Calculated properties

Crystal; System; Theory; Remark; Result
freestanding HfO2 membrane with (101) faces and 5 cation layers, derived from the tetragonal P42/nmc polymorph; indexed on a 3.6 × 3.6 × 5.2 Å cell, 2×1 cell, bare; PBEsol on r²SCAN+rVV10 geometries; not checked against measurements; "γ_surf (mean of both faces) 1.24 J/m²; relative energy ΔE referenced to monoclinic P21/c bulk 481.0 meV per cation; energy of the uncleaved crystal above the bulk monoclinic phase (space group P21/c) 134.8 meV per cation; abs. face-to-face vacuum-level offset 0.00 eV"
free-standing Hf0.5Zr0.5O2 slab (parent phase: monoclinic P21/c, orientation: (-111), cation layers: 5); Hf and Zr in alternate planes, with 1 H2O taken up on each face per 44 Å² cell; r²SCAN+rVV10; this method missed its lab check; "γ_surf (mean of both faces, relative to the crystal and free H2O at 0 K) 0.83 J/m²; average adsorption energy E_ads per H2O molecule, referenced to the clean slab (negative if favourable) -1.653 eV"
free-standing ZrO2 slab (parent phase: monoclinic P21/c, orientation: (-111), cation layers: 5); with 6 H2O taken up on each face per 44 Å² cell; LDA on r²SCAN+rVV10 geometries; the same calculation in r2SCAN+rVV10 missed its lab check; "γ_surf (mean of both faces, relative to the crystal and free H2O at 0 K) -1.51 J/m²; average adsorption energy E_ads per H2O molecule, referenced to the clean slab (negative if favourable) -1.293 eV"